Compound	Space group	System	Theory	Result
Li8GeO6	P6_3cm	+1.5% uniaxial strain parallel to [1-100]	rigid-ion Morse (force field)	energy relative to the unstrained cell 0.667 meV/atom; uniaxial stress, positive in tension 1.438 GPa
CaSr3Se4	Cmmm	under biaxial strain of -2.4% in the (001) plane, other dimensions fixed	GGA-PBE	energy relative to the unstrained cell 12.84 meV/atom; mean in-plane stress, positive in tension -2.795 GPa